Compound & System & Theory & Remark & Result \\
\hline
a regular Hf-O bond near the interface of amorphous HfO2 on amorphous InGaZn4O7 & 0.9 Å into the amorphous HfO2 from interface 1, total charge 0, reaction: Hf-O + H2 → Hf-H + H-O & RPBE & one path at one site in one model; the reactants have a lower arrangement; not checked against measurements & energy of the initial state with respect to the neutral site plus free H$_2$ 1.60 eV \\
regular Ga-O bonding site near the all-amorphous interface of Al$_2$O$_3$ on InGa$_3$Zn$_2$O$_8$ & 1.3 Å into the amorphous Al2O3 from interface 1, total charge 0, reaction: among the atoms of Ga-O + H2, a step that breaks H-H and forms O-H and Al-H & HSE06 & one path at one site in one model; not checked against measurements & energy of the initial state with respect to the neutral site plus free H$_2$ 1.03 eV; energy of the final state with respect to the neutral site plus free H$_2$ 1.93 eV \\